According to r2SCAN, tetragonal CsAgCl$_{2}$ (cesium silver chloride) (I-4m2, no. 119) has a density of 4.20 g cm⁻³ and an E$_{compound}$ − E$_{competing}$ phases of 30 meV/atom. According to r2SCAN, trigonal LaGdO$_{3}$ (lanthanum gadolinium oxide) (P3m1, no. 156) has a theoretical minimum vertical gap between the valence and conduction bands of 4.41 eV. According to r2SCAN+U, orthorhombic CrTaO$_{4}$ (chromium tantalum oxide) (Cmmm, no. 65) has a maximum local magnetic moment of 2.45 Bohr magnetons, a saturation magnetisation μ_0M_s of 0.00 T and a magnetic energy difference ΔE = E$_{other}$ − E$_{FM}$ (lowest-energy other order) of -6 meV per magnetic atom. At the r2SCAN+DMFT on the frontier bands at 600 K, paramagnetic level, orthorhombic RuOF$_{2}$ (Cmc2$_{1}$, no. 36) (bands: r2scan, kelvin: 600) shows a paramagnetic gap from DMFT on the frontier bands of 2.7 eV and a long-lived local moment along one axis from paramagnetic DMFT on the frontier bands of 2 Bohr magnetons.